DFT results

transition-state theory on ωB97M-V//r2SCAN+rVV10 predicts that the reaction N2H4 → NHNH2* + H* (dissociative adsorption) on GaN(10-10) surface, no adsorbates or surface termination groups (A = 0.99 nm² per surface cell) (remark: r2SCAN+rVV10 missed its lab check on barriers) has a log k (base 10, s⁻¹) referenced to the adsorbed state, T = 100 °C of 11.2, a log k (base 10, s⁻¹) referenced to the adsorbed state, T = 200 °C of 11.6, a log k (base 10, s⁻¹) referenced to the adsorbed state, T = 300 °C of 11.8 and a log k (base 10, s⁻¹) referenced to the adsorbed state, T = 400 °C of 12.0.

LAK on r2SCAN geometries predicts that wurtzite CdSe, space group P6₃mc (No. 186), doped with I at 2.78% of the Se sites (4.9×10^20 cm^-3) (regular array of uncharged dopant atoms, r2SCAN+rVV10-optimized cell of the undoped host, spin-orbit effects omitted) (remark: not checked against measurements) has a doping-induced valence band edge shift (aligned at the host cores) of -0.027 eV, a Bloch character retained by the valence band edge of 96 %, an I character of the VBM of 0.6 %, a CBM energy of the doped crystal relative to the pristine CBM, after alignment at the host cores of -0.015 eV, a remaining spectral weight at the bottom of the conduction band of 99 % and a fraction of the conduction band edge state on iodine of 0.8 %.

transition-state theory on r2SCAN+rVV10 with rev-vdW-DF2's prefactor gives Zr/W2N(001) (single adatom, clean surface, tetragonal β-Mo2N structure type) (remark: this method missed its lab check on barriers; the slab's magnetism may be an artefact; the surface is metastable, as it has a lower form) a jump rate per path along the easiest diffusion direction at 25 °C of 9.6e-07 s⁻¹, a jump rate per path along the easiest diffusion direction at 100 °C of 0.0047 s⁻¹, a jump rate per path along the easiest diffusion direction at 250 °C of 75 s⁻¹ and a jump rate per path along the easiest diffusion direction at 400 °C of 16000 s⁻¹.

RPBE predicts that YCoGe2 (space group #63) (remark: not checked against measurements) has an areal ballistic conductance for transport normal to the (111) plane of 0.648 ×10¹⁵ S/m² and an orientation-averaged ballistic conductance per unit area of 0.551 ×10¹⁵ S/m².

LAK on r2SCAN geometries gives an In atom (bonded to 6 O at 2.04 to 2.48 Å) in amorphous In-Ga oxide (In:Ga = 2:1) (defect-free, quenched sample 8) (remark: such values missed their lab check, which had only other elements; a learned potential made the glass) a ¹¹⁵In C_Q of -187 MHz.

r2SCAN+rVV10 predicts that the etch step (*Si)SiF3 + Cl(g) → *Si• + SiClF3(g) (Cl• breaking the last Si-Si back bond; once the site has reacted with 2 F2) on Si(110) with a full layer of F, one on each top Si atom (surface area of 1.25 nm² per cell) (remark: not checked against measurements; without the halogen atom's spin-orbit coupling) has an energy of adsorption before the reaction step (negative if bound) of -0.14 eV, a net reaction energy including product desorption, relative to the separated reactants of -3.28 eV and a reaction energy from the separated reactants to the adsorbed products, before desorption of -3.65 eV.

HSE06 at r2SCAN's lattice gives the (Hf_Y–O_i) defect complex in cubic yttrium sesquioxide (charge +1, C1 symmetry, local vibrational mode: the only one, mainly a stretch of O-O) (remark: its lab check passed, but had no case like this) a harm. freq. of 1000 cm-1.

HSE06 ΔSCF on r2SCAN+rVV10 geometries gives a C atom (in C6H18N3Ti; bonded to 3 H and N; one of 6 alike) of the adsorbed product of the step O-H* + Ti(NMe2)4 → O-Ti(NMe2)3* + HNMe2 on hydroxylated hexagonal La2O3(0001), with 10.0 OH per nm² (coverage 0.83 per nm²) (remark: its lab check passed, but had no case like this; one of several forms of this termination; the surface is metastable, as it has a lower form; the product may have lower forms; a little less sure, as it converged slowly) a C 1s BE (vs. E_vac of the adsorbate-free surface, one-point calibration to experiment) of 289.33 eV.